Simulation summary

Calculations on W2GaP (space group P4mm, no. 99) (lattice parameters set to W2SiP values) with DFT (PBEsol) yield a D(E) averaged from about 0.2 eV below to about 0.2 eV above EF of 0.288 states/eV per atom and an average band velocity magnitude at EF of 4.008 10⁵ m/s.

With PBEsol+SOC, we obtain for Zr3CoZn2 (space group P4/mmm, no. 123) (remark: not the ground state; doubtful) a D(E) averaged from about 0.2 eV below to about 0.2 eV above EF of 0.642 states/eV per atom.

With DFT (PBEsol), we obtain for ScZrSi2Bi2 (space group P4mm, no. 99) a D(E) averaged from about 0.2 eV below to about 0.2 eV above EF of 0.462 states/eV per atom, an isotropic shear modulus μ (Hill approximation) of 64.76 GPa, a polycrystalline Young's modulus (Hill) of 155.8 GPa, a second-order elastic constant C11 of 163.8 GPa, a second-order elastic constant C12 of 54.88 GPa and a second-order elastic constant C13 of 54.28 GPa.

Calculations on AuCoP (space group F-43m, no. 216) with DFT (PBEsol) yield a D(E) averaged from about 0.2 eV below to about 0.2 eV above EF of 0.638 states/eV per atom, an average band velocity magnitude at EF of 4.363 10⁵ m/s, a spin polarisation of the electronic states near the Fermi level of -10.73 %, an isotropic shear modulus μ (Hill approximation) of 33.64 GPa, a polycrystalline Young's modulus (Hill) of 94.41 GPa and a second-order elastic constant C11 of 229.6 GPa.